Computed values

hexagonal NaAl3 (P63/mmc) by r2SCAN -> compression modulus 51 GPa
MoO(OH) (I4/m) by r²SCAN+U -> compression modulus 58 GPa
BaZnS2 (P3121) by r2SCAN -> compression modulus 48 GPa
rhombohedral ZnAl4As4Se (R3m) by r2SCAN -> compression modulus 73 GPa
orthorhombic Sc6Ge7Br (Cmcm) by r²SCAN+rVV10 -> compression modulus 72 GPa
In4TeSe5 (P1) by r2SCAN -> compression modulus 23 GPa
WMo2O6 (P42/mnm) by r²SCAN+U+rVV10 -> compression modulus 225 GPa
cubic Cr2TiO8 (P213) by r²SCAN+rVV10 -> compression modulus 81 GPa
TmHfN2 (I41/amd) by r2SCAN -> compression modulus 237 GPa
rhombohedral NaCa3Zr4N8 (R-3m) by r2SCAN -> compression modulus 162 GPa
orthorhombic Eu3FeO6 (Cmc21) by r²SCAN+U -> compression modulus 130 GPa
monoclinic ThAgPO (C2/m) by r2SCAN -> compression modulus 116 GPa